Simulation summary

| compound | space group | system | method | remark | result |
|---|---|---|---|---|---|
| Y8C3N | R-3m, #166 | - | HSE06 | - | incompressibility 75 GPa |
| Au7In6Sn2 | R3, #146 | Ge(In) (11-fold site), substitution level 1/12 | r2SCAN | - | unit-cell edge length a 7.823 angstrom; unit cell dimension c 19.67 angstrom; avg. dopant–NN distance (11 neighbors) 3.098 angstrom; atomic volume change ΔΩ/Ω0 -1.457 % |
| Zr6BiSb2O6 | Fmmm, #69 | - | MACE-MPA-0 (machine-learned potential) | - | G_VRH 49.02 GPa; Hill Young's modulus EH 127.2 GPa; max. Γ phonon freq. (computed cell) 506.6 cm-1; ΔH_mix relative to Zr2BiO2 (I4/mmm) and Zr2SbO2 (I4/mmm) 0.928 meV atom⁻¹; VRH Poisson's ratio 0.298; longitudinal sound velocity vl (polycrystalline) 4.740 km s⁻¹ |
| Pt3S2Te2Se2 | - | freestanding sheet | r2SCAN | - | mixing enthalpy ΔH_mix with respect to Pt3S2Se4 and Pt3S2Te4 in the same 2D structure 6.444 meV atom⁻¹ |
| Co2PtPdSi2 | P-4m2, #115 | - | OFR2 | - | density of states within about 0.4 eV of the Fermi energy 0.618 states/eV per atom |
| W2NiCuAl4 | Pmmm | - | PBEsol | - | volume per atom 13.7 Å^3/atom |
| Na5BrI4 | I4/mmm, #139 | - | HSE06 | - | unit-cell edge length a 4.534 angstrom; unit cell dimension c 31.94 angstrom; D_calc 3.553 g cm⁻³; nearest-neighbor distance averaged over all atoms 3.121 angstrom; minimum nearest-neighbour distance 3.004 angstrom |
| MgCu5 | C2/m, #12 | - | MS0 | - | computed energy gap 0.00 eV |
| AgF2 (silver(II) fluoride) | I4/mcm, #140 | (1 0 1) face, film thickness 8.6 Å | MS0 | doubtful: it includes the strain energy of another functional's geometry | E_surf 0.38 J m⁻² |
| TiTaC | P3m1, #156 | (11-20) face, film thickness 6.1 Å | optB88-vdW | doubtful: it includes the strain energy of another functional's geometry | E_surf 3.30 J m⁻² |
| CaW2B6 | Immm, #71 | - | rMS-RPBEl | - | density of states within about 0.4 eV of the Fermi energy 0.273 states/eV per atom |
| BaCaN4 | C2, #5 | O(N) (site 2 of 2), substitution level 1/16 | r2SCAN | - | unit-cell edge length a 6.706 angstrom; lattice parameter b 4.175 angstrom; unit cell dimension c 6.879 angstrom; average nearest-neighbor distance at the doped site 1.418 angstrom; atomic volume change ΔΩ/Ω0 0.339 % |